Computed values

slab model of the tetragonal ZrO2 (101) surface (P42/nmc, free-standing, 6 cation layers), indexed on a 3.6 × 3.6 × 5.2 Å cell, bare, doped with 1 Al for Zr and 1 F for O per 45 Å² cell, dopants in the middle layers / r2SCAN on r2SCAN+rVV10 geometries (remark: not checked against measurements) / dopant solution energy per Al atom, referenced to α-Al2O3 and HF consumed and monoclinic ZrO2 and H2O released 0.140 eV per Al / magnitude of the dopant-induced change in the vacuum potential step across the slab 0.03 eV